Computed values

crystal & space group & system & theory & remark & result \\
\hline
Cu2AlBSe4 & I-4 & - & r2SCAN meta-GGA & - & rms thermal displacement of Cu atoms parallel to c at 298 K 0.118 Å; root mean square atomic displacement (Cu, ⊥ c, 298 K) 0.117 Å; rms thermal displacement of Al atoms parallel to c at 298 K 0.086 Å; root mean square atomic displacement (Al, ⊥ c, 298 K) 0.090 Å; rms thermal displacement of B atoms parallel to c at 298 K 0.086 Å; root mean square atomic displacement (B, ⊥ c, 298 K) 0.088 Å \\
BSeF & R3m & - & r²SCAN and r²SCAN+rVV10 & signs depend on the cell's orientation & linear EO (Pockels) coefficient r51 1.54 pm/V; linear EO (Pockels) coefficient r33 0.97 pm/V; linear EO (Pockels) coefficient r22 0.72 pm/V; linear EO (Pockels) coefficient r13 0.43 pm/V \\
ordered Mg2Ge0.5Si0.5 & P4/mmm & - & r2SCAN meta-GGA & - & rms thermal displacement of Mg atoms parallel to c at 298 K 0.098 Å; root mean square atomic displacement (Mg, ⊥ c, 298 K) 0.098 Å; rms thermal displacement of Ge atoms parallel to c at 298 K 0.082 Å; root mean square atomic displacement (Ge, ⊥ c, 298 K) 0.082 Å; rms thermal displacement of Si atoms parallel to c at 298 K 0.083 Å; root mean square atomic displacement (Si, ⊥ c, 298 K) 0.083 Å \\
VOF2 (vanadyl difluoride) & P1 & - & r²SCAN+U and HSE06 & signs depend on the cell's orientation & piezoelectric coefficient d31 -0.7 pC/N; piezoelectric coefficient d32 -1.2 pC/N; piezoelectric coefficient d33 -0.5 pC/N; piezoelectric coefficient d34 1.6 pC/N; piezoelectric coefficient d35 7.0 pC/N; piezoelectric coefficient d36 4.7 pC/N \\
AlBiTeO6 & P312 & - & r2SCAN meta-GGA & signs depend on the cell's orientation & piezoelectric coefficient d14 0.9 pC/N; piezoelectric coefficient d22 0.1 pC/N \\
Mg3BiN & Pm-3m & holes & r²SCAN+SOC & The undoped crystal's own electrons and holes change the coefficient by 10 μV/K or more up to 10¹⁸ per cm³ at 900 K, and the second set's often at heavier doping and lower temperature too. Those values hang on the gap, and on giving electrons and holes the same relaxation time. r2SCAN usually makes a gap too narrow. HSE06 gives these bands a gap of 0.80 eV & thermopower at 900 K for a doping level of 1e+18 cm⁻³ 296 uV/K; thermopower at 900 K for a doping level of 1e+19 cm⁻³ 343 uV/K; thermopower at 900 K for a doping level of 1e+20 cm⁻³ 170 uV/K; thermopower at 900 K for a doping level of 1e+21 cm⁻³ 76 uV/K \\
antiperovskite AlDy3C & - & p-type transport & r²SCAN+SOC & The undoped crystal's own electrons and holes change the coefficient by 10 μV/K or more up to 10²⁰ per cm³ at 300 K, up to 10²¹ at 600 K and up to 10²¹ at 900 K, and the second set's often at heavier doping and lower temperature too. Those values, of which some even have their sign reversed, hang on the overlap, and on giving electrons and holes the same relaxation time. r2SCAN can close a real gap. In the DFT code and without spin-orbit coupling, HSE06 gives these bands no gap & thermopower at 600 K for a doping level of 1e+18 cm⁻³ -20 uV/K; thermopower at 600 K for a doping level of 1e+19 cm⁻³ -18 uV/K; thermopower at 600 K for a doping level of 1e+20 cm⁻³ 5 uV/K; thermopower at 600 K for a doping level of 1e+21 cm⁻³ 93 uV/K \\
ordered Mg0.25Zn0.75Se & P-43m & free carriers (electrons) & r²SCAN+SOC & - & thermopower at 900 K for a doping level of 1e+18 cm⁻³ -398 uV/K; thermopower at 900 K for a doping level of 1e+19 cm⁻³ -209 uV/K; thermopower at 900 K for a doping level of 1e+20 cm⁻³ -73 uV/K \\